Relaxed structures from a DFT study of P on N's site next to S on N's site in GaN (P63mc)

They can include metastable forms, forms that only their symmetry keeps from distorting, and reference structures, such as a clean host or a free molecule. Many lattices were held, and may come from another functional. Learned potentials proposed many of the starting structures, and made any amorphous part.

A supercell with the defect (78 Ga, 76 N, 1 P and 1 S atoms, charge +1), relaxed in r2SCAN:
156
Lattice="11.1438 -2.7574 5.1846 -1.592 -8.2721 10.3692 6.3679 -5.5148 -10.3692" pbc="T T T"
N 7.958 -6.431 -8.42
Ga 6.36 -7.357 -7.804
N 6.371 -7.362 -5.863
N 9.566 -7.356 -5.826
N 12.723 -7.342 -5.778
N 4.762 -4.601 -5.838
Ga 6.375 -9.181 -5.18
Ga 9.552 -9.19 -5.176
Ga 4.778 -6.464 -5.249
Ga 7.959 -6.457 -5.245
Ga 11.131 -6.42 -5.163
N 6.361 -3.626 -3.374
N 4.781 -6.465 -3.29
N 7.952 -6.474 -3.309
N 3.144 -3.655 -3.293
N 6.369 -9.197 -3.232
N 9.553 -9.194 -3.229
N 12.727 -9.192 -3.241
N 15.909 -9.196 -3.239
N 11.125 -6.423 -3.217
Ga 4.775 -4.586 -2.944
Ga 7.964 -4.587 -2.885
Ga 4.775 -10.107 -2.594
Ga 7.964 -10.113 -2.597
Ga 11.144 -10.113 -2.593
Ga 14.313 -10.113 -2.607
Ga 6.374 -7.36 -2.608
Ga 9.538 -7.356 -2.591
Ga 12.716 -7.357 -2.603
Ga 15.904 -7.36 -2.611
N 14.32 -10.108 -0.657
N 12.716 -7.358 -0.653
S 4.723 -4.593 -0.671
P 8.004 -4.612 -0.671
N 6.352 -12.847 -0.639
N 4.75 -10.137 -0.642
N 7.976 -10.133 -0.645
N 11.168 -10.131 -0.644
N 6.356 -7.477 -0.647
N 3.156 -7.394 -0.644
N 9.576 -7.422 -0.636
N 11.246 -4.588 -0.638
N 3.148 -1.789 -0.639
Ga 14.293 -6.417 -0.064
Ga 4.754 -11.959 0.007
Ga 7.958 -11.952 -0.003
Ga 11.156 -11.955 -0.003
Ga 14.336 -11.934 -0.004
Ga 6.367 -9.293 -0.003
Ga 9.584 -9.243 0
Ga 12.739 -9.188 -0.006
Ga 11.132 -6.43 -0.002
Ga 1.555 -0.875 0.003
Ga 4.779 -6.714 0.104
Ga 7.953 -6.676 0.102
Ga 2.91 -3.539 0.098
Ga 6.417 -3.399 0.206
N 7.962 -11.947 1.947
N 11.151 -11.949 1.947
N 3.179 -9.188 1.939
N 6.37 -9.202 1.943
N 9.549 -14.701 1.956
N 4.767 -11.95 1.958
N 14.33 -11.946 1.951
N 9.563 -9.202 1.951
N 12.742 -9.188 1.953
N 4.776 -6.465 2.003
N 7.951 -6.482 2.025
N 1.595 -6.429 1.958
N 11.131 -6.43 1.954
N 3.146 -3.664 1.994
N 9.591 -3.654 2.019
N 6.35 -3.636 2.082
Ga 6.371 -12.864 2.574
Ga 9.558 -12.858 2.581
Ga 12.737 -12.862 2.59
Ga 4.77 -10.101 2.569
Ga 7.967 -10.108 2.582
Ga 11.152 -10.115 2.594
Ga 14.329 -10.111 2.581
Ga 3.159 -7.367 2.623
Ga 9.565 -7.375 2.618
Ga 12.723 -7.351 2.577
Ga 1.562 -4.604 2.626
Ga 4.749 -4.603 2.611
Ga 7.98 -4.607 2.595
Ga 11.167 -4.601 2.62
Ga 3.184 -1.817 2.61
Ga 6.366 -7.388 2.655
Ga 6.363 -1.782 2.666
N 6.384 -12.869 4.523
N 9.567 -12.872 4.524
N 12.716 -12.885 4.539
N 1.631 -10.097 4.528
N 4.788 -10.077 4.509
N 7.965 -10.093 4.525
N 11.145 -10.111 4.545
N 12.655 -7.354 4.536
N 7.952 -4.604 4.546
N 14.309 -15.625 4.567
N 3.18 -7.353 4.562
N 6.354 -7.362 4.584
N 9.523 -7.364 4.558
N 1.592 -4.593 4.563
N 4.763 -4.606 4.553
N 11.136 -4.598 4.566
Ga 4.779 -11.917 5.06
Ga 7.992 -11.93 5.123
Ga 12.723 -14.707 5.206
Ga 14.296 -11.99 5.177
Ga 11.142 -11.948 5.183
Ga 3.204 -9.189 5.19
Ga 6.378 -9.2 5.198
Ga 9.553 -9.197 5.193
Ga 12.727 -9.192 5.193
Ga 1.598 -6.429 5.199
Ga 4.766 -6.437 5.202
Ga 7.942 -6.437 5.192
Ga 11.077 -6.436 5.195
Ga 6.358 -3.682 5.178
Ga 9.533 -3.679 5.181
N 12.722 -14.702 7.15
N 8.005 -11.922 7.056
N 11.148 -11.942 7.131
N 3.188 -9.192 7.143
N 6.376 -9.2 7.148
N 9.557 -9.186 7.141
N 1.592 -6.436 7.144
N 4.775 -6.439 7.148
N 7.955 -6.436 7.139
N 11.135 -6.439 7.137
Ga 9.555 -12.854 7.777
Ga 12.733 -12.86 7.767
Ga 1.595 -10.104 7.77
Ga 4.781 -10.106 7.769
Ga 7.972 -10.114 7.778
Ga 11.143 -10.109 7.778
Ga 3.183 -7.35 7.78
Ga 6.369 -7.355 7.778
Ga -0.001 -7.345 7.778
Ga 9.543 -7.35 7.78
N 11.16 -10.097 9.732
N 4.765 -9.983 9.728
N 8.014 -10.045 9.735
N 3.178 -7.33 9.729
N 6.386 -7.334 9.728
N 9.565 -7.321 9.729
Ga 11.211 -11.933 10.374
Ga 3.153 -9.139 10.379
Ga 6.409 -9.146 10.377
Ga 9.593 -9.141 10.375
Ga 8.191 -11.832 10.46
N 11.153 -11.941 12.328
N 6.369 -9.191 12.331
N 9.555 -9.184 12.326
Ga 7.966 -10.087 12.993
